r²SCAN run on lithium in place of an copper atom in amorphous Cu50Ta50, averaged over sites (remark: not checked against measurements; a learned potential made the glass; only 1 site gave a value; sites were chosen for an easy hop of the host's atom) finished: Em (hop into adjacent Cu vacancy) = 0.62 eV